Calculated properties

With HSE06, we obtain for a Ga vacancy near the interface of Al2O3 on GaN(0001) (1.6 Å into the GaN from interface 2, the N face, (000-1), of GaN against Al2O3, at a site bonded to 4 N) (remark: one site in one model; this method missed its lab check) an effective correlation energy U (charge -1) of 0.62 eV.